Computed values

## Cu (copper) (Fm3̄m), (111) cleavage with Y replacing Cu atoms at the fracture plane, Y coverage 4.52 atoms nm⁻² or 1 per 4 primitive 1×1 cells, no net cell charge, cleavage through a 2.06 Å interlayer gap
PBEsol on rescaled r²SCAN geometries results
remark: not checked against measurements
change in unrelaxed cleavage energy per Y atom with respect to the pristine crystal: -1.44 eV
peak cohesive stress in unrelaxed cleavage, approximated by the stress at r2SCAN's peak-stress opening: 11.8 GPa
relative change in cohesive strength vs. the pure crystal (estimated at the r2SCAN peak-stress separation): -50.2 %